Computed values

HSE06 on r2SCAN geometries gives an In atom (with a share of the trapped electrons; neighbours O at 2.11, 2.11, 2.13 and 2.28 Å; nearest metal In at 3.11 Å; 2.1 Å from the defect) at an O vacancy (charge 0; the missing O was bonded to 2 In, 1 Ga and 1 Zn; nearest metals In at 1.9 Å, Zn at 2.0 Å, Ga at 2.0 Å, In at 2.1 Å and Zn at 3.3 Å) in amorphous InGaZnO4 (remark: such values missed their lab check, which had only other elements; a learned potential made the glass) a quadrupole coupling constant C_Q of ¹¹⁵In of -222 MHz and a quadrupolar asymmetry parameter ηQ of 0.10.